{"formula": "amorphous InGaZnO_x (In/Ga/Zn molar ratio 4/2/3)", "case": "O atom (neighbours In at 2.07 Å (which has 6 O), In at 2.08 Å (5 O), In at 2.19 Å (3 O); 3.32 Å from the defect) at an O vacancy holding one H (charge -1; as H on metal; the missing O was bonded to 3 In; nearest metals In at 1.4 Å, In at 2.1 Å, In at 2.3 Å, Zn at 2.9 Å and Zn at 3.3 Å)", "xc": "LAK ΔSCF on r2SCAN geometries", "remark": "not checked against measurements; a learned potential made the glass; it may ionize in a larger cell; metals trap two of the electrons, and in HSE06 such forms are almost never as stable as charge +1; without the cell's charged background, about 0.2 eV higher per unit of positive charge", "core-level O 1s binding-energy shift (relative to its element's mean in the defect-free film) [eV]": -0.89}
{"formula": "model structure 2 for the SiO2-on-Si(001) system", "case": "O atom (bonded to 2 Si at 1.62 to 1.63 Å with an angle of 149°; 3.3 Å from the defect's centre; 0.6 Å into the amorphous SiO2 from the interface) at a Si dangling bond (backed by three Si, a centre of the Pb family) (charge 0; spin moment 1 μB; 1.1 Å into the Si from the interface) in a stack", "xc": "PBEsol ΔSCF on HSE06 geometries", "remark": "atoms' shifts narrowly missed their lab check; one small model of the interface; the mean of any spin-split line", "core-level O 1s binding-energy shift (relative to the mean line inside the amorphous SiO2 without the defect) [eV]": -1.06}